Computed values

At the PBE+D3(BJ) level, a neutral Rb vacancy defect (next to 4 F and 2 H) in tetragonal Rb3KH2F2 [I4/mmm] (supercell of 32 atoms) (remark: doubtful: the moment doesn't fit the electron count, so bands are partly filled on this k-mesh) shows a net spin magnetization integrated over the cell of 0.750 μ_B and a maximum atom-resolved spin moment of 0.064 μ_B. According to DFT-LDA, neutral P on the Sb site in monoclinic GaAlPSb [Cm] (-1.5% biaxial epitaxial strain on (10-10) (ordered-phase indexing), 36-atom simulation cell) has a calculated largest gap near E_F of 0.328 eV and a calculated E_gap (HOMO-LUMO) of 0.328 eV.